We ran rVV10 on SnPBr (space group P3m1) (remark: without LO-TO splitting) and found that its top optical phonon is 289 cm⁻¹.
When As1 Ga2 P1 (space group Pmn2₁) is calculated with r²SCAN (remark: without LO-TO splitting), the top optical phonon is 371 cm⁻¹.
We ran PET-OMAD-S (machine-learned potential) on W2VGe2Si4 (space group C2/m) (remark: without LO-TO splitting) and found that its top optical phonon is 390 cm⁻¹.
We ran PBE on Al1 Cu2 Ni1 (space group F4̄3m) (remark: without LO-TO splitting) and found that its top optical phonon is 297 cm⁻¹.